{"formula": "gallium nitride GaN", "case": "V_Ga-Mn_Ga, charge -2, spin 3/2, about Cs symmetry, nucleus: Ga with 4 N at 1.94 to 1.96 Å, 3.21 Å from the atom with the most spin, mean of 2 alike", "xc": "DD-PBE0 on HSE06 geometries", "remark": "may be spin-contaminated", "quadrupole coupling eQVzz/h of ⁶⁹Ga [MHz]": 4.71, "net spin on the atom (in its Voronoi cell) [electrons]": 0.003}
{"formula": "zirconium silicide ZrSi2", "sg": "Cmcm, orthorhombic", "case": "Sc diffusion by exchange with a vacancy, substitutional on the Zr site, bound to V_Zr, lattice parameters c < a < b", "xc": "optB86b-vdW on r2SCAN geometries", "remark": "the same calculation in r2SCAN missed its lab check", "activation energy of diffusion at a fixed vacancy concentration [eV]": 5.14}
{"formula": "interstitial H in amorphous In-Ga-Zn-O with an In:Ga:Zn atomic ratio of 1:1:4", "case": "sample #3 (156 atoms), Fermi level at the CBM, relative to ½H2", "xc": "DD-PBE0", "remark": "a learned potential made the glass; not checked against measurements", "formation energy at the most stable site (charge -1, as a hydroxyl beside two trapped electrons) [eV]": 0.08}
{"formula": "AuAl2", "sg": "Fm-3m", "case": "B trapped at a vacancy of Au, B next to 8 Al, including the vacancy's formation, B taken from B2H6 with release of H2, removed Au referred to the pure element", "xc": "PBEsol on rescaled r2SCAN geometries", "remark": "not checked against measurements", "solution energy (without zero-point energy) [eV]": 2.16, "solution energy (with zero-point energy from r2SCAN) [eV]": 1.79}
{"formula": "clean Cu(100) surface", "case": "C atom (bonded to 3 H and C; one of 2 alike) of intact adsorbed Ru(EtCp)2, 0.99 nm⁻² coverage", "xc": "r2SCAN ΔSCF on r2SCAN+rVV10 geometries", "remark": "its lab check passed, but had no case like this; partly dissociated, with a bond stretched by over 18%", "core-level C 1s binding energy (from the Fermi level, calibrated to one measured line) [eV]": 285.21}
{"formula": "hydroxylated m-HfO2(-111) with 2.3 terminal and 2.3 bridging OH per nm²", "case": "reaction O-H* + ZnMe2 → O-ZnMe* + CH4 (first ligand exchange), lateral cell size 1.31 nm²", "xc": "r2SCAN+rVV10", "remark": "includes a rearrangement of the surface; the reference surface relaxed to a lower form", "zero-point correction to the adsorption energy before reaction [eV]": 0.06}
{"formula": "Si", "case": "Cr_i-B_Si, total magnetic moment 4 μB for q = +1 and 5 μB for q = 0", "xc": "HISS", "remark": "such values missed their lab check", "relaxation energy (charge +1, from the geometry of charge 0) [eV]": 0.04, "Huang Rhys factor (charge +1, from the geometry of charge 0)": 1.5, "effective phonon energy (charge +1, along the +1/0 configuration coordinate) [meV]": 26, "relaxation energy (charge 0, from the geometry of charge +1) [eV]": 0.04, "Huang Rhys factor (charge 0, from the geometry of charge +1)": 1.4, "effective phonon energy (charge 0, along the +1/0 configuration coordinate) [meV]": 25}
{"formula": "gas-phase ion-pair formation e⁻ + HfCl3(hmds) → HfCl3⁻ + hmds⁺ (rearranged) + e⁻", "case": "hmds: bis(trimethylsilyl)amido", "xc": "ωB97M-V//ωB97X-D3(BJ)", "remark": "not checked against measurements", "thermochemical threshold energy at 0 K [eV]": 9.29}
{"formula": "reaction Rh(cod)(Cp)* → Rh(cod)* + (Cp)* on Rh(111) precovered with 7.6 O per nm²", "case": "1.57 nm² cell, cod: 1,5-cyclooctadiene", "xc": "harmonic transition-state theory on rev-vdW-DF2", "remark": "this method missed its lab check on clean surfaces' barriers; the layer has a lower arrangement that the search missed; the search may have missed a lower arrangement of the layer; the path may rise further; any barrier to entering the layer is left out; only an estimate, as no saddle converged; may be too fast, as any rise to the separated fragments isn't counted", "log10 of the reaction probability per collision from the gas (300 °C, if the layer doesn't block it)": -1.4}
{"formula": "isolated Ru adatom at the A step of stepped Pd(111) (square microfacet)", "xc": "r2SCAN+rVV10", "remark": "this method missed its lab check on barriers; the adatom is metastable, as it's lower once it enters or rearranges the surface; the slab's magnetism may be an artefact", "hopping barrier on the upper terrace [eV]": 0.083, "hopping barrier along the step's foot [eV]": 0.576, "barrier for descending the step by a hop, from its upper edge [eV]": 0.741, "Ehrlich-Schwoebel barrier by a hop (descent saddle less terrace saddle) [eV]": 0.802, "barrier for descending the step by exchange, from its upper edge [eV]": 0.010, "Ehrlich-Schwoebel barrier by exchange (descent saddle less terrace saddle) [eV]": 0.071}
{"formula": "outward migration of oxygen at Ir(111)", "case": "1.7 × 10¹⁴ O atoms/cm², migration from the most favorable site 2.15–4.3 Å deep to the most favorable one no deeper than 2.15 Å", "xc": "RPBE on rescaled rev-vdW-DF2 geometries", "remark": "not checked against measurements; magnetic, but relaxed without spin; the saddle leads to a state with a displaced host atom; not the effective barrier, as the route passes a lower minimum that would trap the atom", "energy of the saddle point relative to the starting site (without zero-point energy) [eV]": 1.87}
{"formula": "amorphous indium gallium zinc oxide with an atomic ratio of In:Ga:Zn = 10:1:1", "case": "Zn atom (bonded to 4 O and 1 H; to 4 O without the defect; 1.97 Å from the defect) at an O vacancy holding one H (charge +1; as H on metal; the missing O was bonded to 1 In, 1 Ga and 1 Zn; nearest metals Ga at 1.8 Å, Zn at 2.0 Å, In at 2.2 Å, In at 3.3 Å and In at 3.7 Å)", "xc": "DFT-r2SCAN", "remark": "not checked against measurements; a learned potential made the glass; the structure isn't a minimum in HSE06; without the cell's charged background, about 0.2 eV higher per unit of positive charge; with the core hole its sign may differ", "initial-state Zn 1s binding-energy shift (relative to its element's mean in the defect-free film) [eV]": 0.17, "initial-state Zn 1s binding-energy shift (relative to the same atom without the defect) [eV]": 0.60}
{"formula": "octafluorocyclobutane adsorbed on fluorinated bixbyite In2O3(111), with 3.4 bridging F per nm²", "case": "undissociated, 0.56 molecules/nm²", "xc": "r2SCAN+rVV10", "net Bader charge on the adsorbate [e]": -0.03, "vacuum level shift on adsorption [eV]": -0.16}
{"formula": "zinc-blende Si0.5Ge0.5", "case": "Hg_Si, an ordered alloy, charge +1, spin 3/2, about Td symmetry, nucleus: Ge with 4 Si at 2.40 Å, 6.08 Å from the atom with the most spin, mean of 12 alike", "xc": "PBEsol on HSE06 geometries", "remark": "the ground state is unsure; probably depends on the cell's size; sensitive to the k-mesh; the isotropic part lacks core polarization", "isotropic ⁷³Ge hyperfine coupling a [MHz]": -1.32, "axial ⁷³Ge hyperfine coupling b (A∥ = a + 2b) [MHz]": -0.57}
{"formula": "α-quartz SiO2(0001) with 9.7 geminal silanols per nm²", "case": "loss peak (mostly the O-H stretch of hydrogen-bonded OH bonded to Si) in the infrared difference spectrum (after less before, reacting groups only, field normal to the surface, 20 cm-1 line width) of the step O-H* + SiMe3(NMe2) → O-SiMe3* + HNMe2, 1.4 nm² cell", "xc": "r2SCAN+rVV10", "remark": "not checked against measurements; the product may have lower forms", "infrared intensity lost (per cell, as that of one line of the same height) [km/mol]": 12}
{"formula": "F_S defect in freestanding single-layer 2H-MoS2 at +2% biaxial strain", "xc": "rev-vdW-DF2", "remark": "a lower bound, as the guest's own compounds aren't counted; not checked against measurements", "formation energy when neutral (Mo-rich, with F from F2 gas) [eV]": -1.66, "formation energy when neutral (S-rich, with F from F2 gas) [eV]": -0.34}